First-principles data

DFT (PBEsol) run on Li2BaS2 (P-3m1, #164) finished: lowest optical phonon at the zone centre (negative if imaginary) = 128.9 cm⁻¹, mean lattice thermal conductivity at 300 K = 3.586 W/(m K), lattice thermal conductivity across the c axis at 300 K = 3.272 W/(m K), lattice thermal conductivity along the c axis at 300 K = 4.213 W/(m K), mean lattice thermal conductivity at 300 K with a single isotope of each element = 3.609 W/(m K)
MACE-MPA-0 (machine-learned potential) run on NiPt3 (Pmmm) finished: lowest optical phonon at the zone centre (negative if imaginary) = 73.03 cm⁻¹
hybrid DFT (HSE06) run on V2Ni3 (I4/mmm, #139) finished: lowest optical phonon at the zone centre (negative if imaginary) = 120.3 cm⁻¹
DFT (PBEsol) run on HfTa2WO10 (P4mm, #99), +1.8% shear, axes [110] and [001] finished: lowest optical phonon at the zone centre (negative if imaginary) = 29.69 cm⁻¹